Computed values

We ran HSE03 on the (010) surface of Ca2SiS4 [Fddd] (11.9 Å film) and found that its ionization energy is 6.50 eV.

We ran PBEsol on the (110) surface of CaBiO2Cl [P21/m] (10.2 Å film) and found that its ionization energy is 6.25 eV.

We ran r²SCAN on B1 C2 La1 Y1 (100) [I4mm] (film thickness 7.5 Å) and found that its ionization energy is 3.67 eV.

When a freestanding sheet of Hf1 S4 Se4 Sn3 [Cm] (1L nanosheet) is calculated with HSE06+D3, the ionization energy is 6.81 eV.

We ran r²SCAN on N2 O1 Zr2 (101) [I4/mmm] (film thickness 11.3 Å) and found that its ionization energy is 5.06 eV.

We ran PBEsol on Ge1 Si1 Sn2 (010) [P2₁/m] (6.4 Å film with H-terminated surfaces) and found that its ionization energy is 4.67 eV.

We ran WC on Cl4 Hg1 K2 (010) [C2/m] (film thickness 8.3 Å) and found that its ionization energy is 6.28 eV.

When the (001) surface of YBiO4 [P2/c] (10.9 Å film) is calculated with r2SCAN+D3(BJ), the ionization energy is 7.61 eV.

We ran HSEsol on Zn on the Hg site in a sheet of Cd1 Hg1 Te2 (1 out of 8) and found that its ionization energy is 6.03 eV.

We ran r2SCAN+D3(BJ) on Au1 Cs3 Ge4 (100) [Pmmn] (film thickness 17.8 Å) and found that its ionization energy is 2.50 eV.

We ran GAM on a freestanding sheet of Al1 As1 S1 Si1 (remark: doubtful) and found that its ionization energy is 5.67 eV.

When Cd4 Te5 Zn1 (100) [I4̄] (film thickness 20.2 Å) is calculated with r2SCAN+D4, the ionization energy is 5.35 eV.

We ran rev-vdW-DF2 on a sheet of WMo4S5Se5 [Cm] (2 layers) (remark: doubtful) and found that its ionization energy is 5.61 eV.

We ran LDA on Ge3 Si2 Sn1 (110) [C2/m] (7.9 Å film with H-terminated surfaces) and found that its ionization energy is 4.38 eV.

When Ba1 Sn2 Te3 (010) [P1̄] (film thickness 14.0 Å) is calculated with SG4, the ionization energy is 5.14 eV.

When Ca1 Cd1 H1 P1 (112̄0) [P6₃mc] (film thickness 6.3 Å) is calculated with r²SCAN, the ionization energy is 4.64 eV.

We ran r²SCAN on the (11-20) surface of In3AlO6 [P-6m2] (5.1 Å film) and found that its ionization energy is 6.06 eV.

When silver metaborate (001) [C2/c] (film thickness 11.4 Å) is calculated with HSE03, the ionization energy is 7.20 eV.

We ran r2SCAN+D3(BJ) on a freestanding sheet of In1 S1 Sb3 Te5 [Cm] (1L nanosheet) (remark: doubtful) and found that its ionization energy is 5.17 eV.

We ran rev-vdW-DF2 on a freestanding sheet of 2H-MoSSe (3-layer slab) (remark: doubtful) and found that its ionization energy is 6.09 eV.

We ran r2SCAN+D3(BJ) on the (11-20) surface of RbScTe2 [P63/mmc] (8.5 Å film) and found that its ionization energy is 4.51 eV.

When Cs1 S2 Yb1 (112̄0) [R3̄m] (film thickness 4.0 Å) is calculated with SCAN+rVV10 (remark: 4f levels left out), the ionization energy is 5.25 eV.

We ran PBEsol+U on triuranium octaoxide (100) [Cmmm] (film thickness 3.5 Å) and found that its ionization energy is 5.77 eV.

We ran r2SCAN+D3(BJ) on a freestanding sheet of Hf2 Pt2 S3 Se5 [Cm] (1L nanosheet) (remark: doubtful) and found that its ionization energy is 5.78 eV.

We ran HSE06 on the (110) surface of NaBi3O4Br2 [Amm2] (3.9 Å film) and found that its ionization energy is 6.35 eV.

When a freestanding sheet of Mo2 Se3 Te1 [C2/m] (1L nanosheet) is calculated with OFR2 (remark: doubtful), the ionization energy is 5.41 eV.

We ran HISS on the (010) face of bowieite (rhodium sesquisulfide) (film thickness 8.9 Å) and found that its ionization energy is 6.42 eV.

We ran r²SCAN on the (010) surface of Sc2Te3 [C2/m] (6.1 Å film) and found that its ionization energy is 5.07 eV.

We ran PBEsol+U on Ti on the I site (site 2 of 2) in a sheet of I4 In1 Li1 O12 (1 out of 8) (remark: doubtful) and found that its ionization energy is 6.69 eV.

When a freestanding sheet of Hf1 Se1 Te1 [C2/m] (3-layer slab) is calculated with MS0, the ionization energy is 4.95 eV.

When Cd2 Mg2 Se3 Te1 (112̄0) [R3m] (film thickness 10.8 Å) is calculated with BEEF-vdW, the ionization energy is 5.67 eV.

When a freestanding sheet of Ge1 In1 Te1 [R3̄m] (1L nanosheet) is calculated with optB86b-vdW, the ionization energy is 5.27 eV.